When Hg5Se3Te2 (Imm2) is calculated with Stillinger-Weber (force field), the minimum optical phonon frequency ω_min at the Γ point (imaginary modes negative) is 34.25 cm⁻¹.

We ran EAM (force field) on rhombohedral Cu2Ag2Co3 (R3m, No. 160) and found that its minimum optical phonon frequency ω_min at the Γ point (imaginary modes negative) is 38.88 cm⁻¹.

When tetragonal ordered Cd0.6Zn0.4Te (I-4m2, No. 119) is calculated with bond-order (force field), the minimum optical phonon frequency ω_min at the Γ point (imaginary modes negative) is 42.01 cm⁻¹.

We ran DFT (PBEsol) on orthorhombic Zn4Ag (Immm, No. 71) and found that its minimum optical phonon frequency ω_min at the Γ point (imaginary modes negative) is 72.85 cm⁻¹.

We ran DFT (PBEsol) on tetragonal PdRh4Ta5 (P4/mmm, No. 123) and found that its minimum optical phonon frequency ω_min at the Γ point (imaginary modes negative) is 46.97 cm⁻¹.

We ran PET-OMAD-S (machine-learned potential) on hexagonal Al2Ir (P-62m, No. 189) and found that its minimum optical phonon frequency ω_min at the Γ point (imaginary modes negative) is 80.52 cm⁻¹.

When tetragonal CoNb8 (I4/mmm, No. 139) is calculated with DFT (PBEsol), the minimum optical phonon frequency ω_min at the Γ point (imaginary modes negative) is 108.2 cm⁻¹.

When orthorhombic Ti2N2O (Cmc2_1, No. 36) is calculated with SevenNet-l3i5 (machine-learned potential), the minimum optical phonon frequency ω_min at the Γ point (imaginary modes negative) is 103.7 cm⁻¹.

We ran PET-OMat-S (machine-learned potential) on tetragonal NiPdPtMo (P4mm, No. 99) and found that its minimum optical phonon frequency ω_min at the Γ point (imaginary modes negative) is 96.39 cm⁻¹.

We ran DFT (PBEsol) on hexagonal Ti4SbN2S (P-6m2, No. 187) and found that its minimum optical phonon frequency ω_min at the Γ point (imaginary modes negative) is 105.2 cm⁻¹.

We ran DFT (PBEsol) on tetragonal Pt3CaSi (I4mm, No. 107) and found that its minimum optical phonon frequency ω_min at the Γ point (imaginary modes negative) is 99.92 cm⁻¹.

When tetragonal AgV4S8 (I-4m2, No. 119) is calculated with MACE-MPA-0 (machine-learned potential), the minimum optical phonon frequency ω_min at the Γ point (imaginary modes negative) is 71.51 cm⁻¹.

We ran PET-MAD-S 1.6+D3(BJ) (machine-learned potential) on orthorhombic ordered ZrS0.5Se1.5 (Pmn2_1, No. 31) and found that its minimum optical phonon frequency ω_min at the Γ point (imaginary modes negative) is 18.63 cm⁻¹.

When trigonal Zn2AgAu2Sr (P-3m1, No. 164) is calculated with SevenNet-l3i5 (machine-learned potential), the minimum optical phonon frequency ω_min at the Γ point (imaginary modes negative) is 38.31 cm⁻¹.

We ran MACE-MPA-0 (machine-learned potential) on trigonal AuNiBa6 (P-31c, No. 163) and found that its minimum optical phonon frequency ω_min at the Γ point (imaginary modes negative) is 25.64 cm⁻¹.

We ran DFT (PBEsol) on rhombohedral Au2MgBa (R-3m, No. 166) and found that its minimum optical phonon frequency ω_min at the Γ point (imaginary modes negative) is 68.69 cm⁻¹.

When tetragonal Fe4RuZr5 (P4/mmm, No. 123) is calculated with MACE-MPA-0 (machine-learned potential), the minimum optical phonon frequency ω_min at the Γ point (imaginary modes negative) is 41.80 cm⁻¹.

When triclinic Ga3Zn7 (P-1, No. 2) is calculated with DFT (PBEsol), the minimum optical phonon frequency ω_min at the Γ point (imaginary modes negative) is 59.82 cm⁻¹.

When tetragonal Th2NSbO (I-4m2, No. 119) is calculated with DFT (PBEsol), the minimum optical phonon frequency ω_min at the Γ point (imaginary modes negative) is 83.41 cm⁻¹.

We ran MACE-MPA-0 (machine-learned potential) on NbCu2Zn3 (P4/mmm) (remark: doubtful: it relaxed to a cell whose proportions differ from the given one's by over 8%) and found that its minimum optical phonon frequency ω_min at the Γ point (imaginary modes negative) is 95.46 cm⁻¹.

When hexagonal Bi2In6Co (P-62m, No. 189) is calculated with MACE-MPA-0 (machine-learned potential), the minimum optical phonon frequency ω_min at the Γ point (imaginary modes negative) is 26.41 cm⁻¹.

We ran DFT-LDA on monoclinic ordered ZrS1.75Se0.25 (Cm, No. 8) and found that its minimum optical phonon frequency ω_min at the Γ point (imaginary modes negative) is 72.91 cm⁻¹.

When monoclinic GaBiO3 (P2_1/c, No. 14) is calculated with SevenNet-0 (machine-learned potential), the minimum optical phonon frequency ω_min at the Γ point (imaginary modes negative) is 43.44 cm⁻¹.

When monoclinic InAgMg2S4 (Cm, No. 8) is calculated with PET-OMat-S (machine-learned potential), the minimum optical phonon frequency ω_min at the Γ point (imaginary modes negative) is 33.18 cm⁻¹.